Computed values

[LDA] Hf1 Ir2 Y1 [Immm, No. 71]: electronic DOS in a window of about ±0.4 eV centered on the Fermi energy = 0.643 states/eV per atom
[r2SCAN+SOC] Hf2 N6 Y1 Zr3 [P-1, No. 2], neutral Zr-on-Hf antisite defect (ZrHf), supercell of 36 atoms: electronic DOS in a window of about ±0.4 eV centered on the Fermi energy = 0.294 states/eV per atom